La6C2BiSb (Fm-3m, No. 225) was studied in MACE-MPA-0 (machine-learned potential), where its atomic volume equals 27.3 Å^3/atom.